We ran DFT-r2SCAN on Ba4P2S (I41/amd) and found that its lattice constant a is 9.442 Å and its unit cell dimension c is 13.33 Å.

When a P dopant on a S site (PS) (next to 2 Cu and 2 Fe) in orthorhombic CuFe2S3 (Pnma, #62) (1 in 12) is calculated with optB88-vdW (remark: doubtful: the run may have ended in a false, metastable or unconverged electronic or spin state), the D(E) averaged from about 0.4 eV below to about 0.4 eV above E_F is 0.709 states/eV per atom.

When a thin film exposing the (100) face of YPd2Au8 (about 7 Å thick (on the ordered crystal's own axes)) is calculated with DFT-HSE06, the theoretical E_g is 0.00 eV.

When monoclinic U2SbAsSe2 (P21/m, #11) is calculated with DFT-PBEsol, the volume is 22.2 A^3/atom.